Task: estimate the transition-state theory on HSE06-D3(BJ)//r2SCAN+rVV10 (no better than guessing on published processes) result for the initial uptake of tetrakis(dimethylamido)hafnium after the inhibitor butylphosphonic acid (100 Pa; a layer with a one-molecule gap in each cell wherever it stays) on Cu2O(100) with 5.6 bridging OH per nm² (a model of copper's native oxide) versus amorphous HfO2 with 6.7 OH per nm² (precursor at 10 Pa) (remark: r2SCAN+rVV10 missed its lab check on sticking probabilities; first steps on ideal surfaces, not a film's selectivity; one patch of a glass that a learned potential made; the limits are for a further step that takes 1 s or no time; this approach missed its lab check on selectivity; uptake on HfO2 may be too high; uptake on oxidised Cu is rough).
Answer: lower limit of log10 of the uptake rate on oxidised Cu over that on HfO$_2$ at 250 °C -30.9, lower limit of log10 of the uptake rate on oxidised Cu over that on HfO$_2$ at 350 °C -27.2, upper limit of the common logarithm of the ratio of the uptake rate on oxidized copper to that on HfO$_2$ at 250 °C -29.1 and upper limit of the common logarithm of the ratio of the uptake rate on oxidized copper to that on HfO$_2$ at 350 °C -24.2